DFT results

## Rb₂Na₂BaSb₂ (space group No. 166)
r²SCAN+rVV10 results
quadrupole coupling size (Na): 2.42 MHz
highest NQR line (Na): 1.21 MHz
field gradient Vzz (Ba): 4.71 ×10²¹ V/m²
field gradient's asymmetry (Ba): 0.00
quadrupole coupling size (Ba): 26.9 MHz
highest NQR line (Ba): 13.4 MHz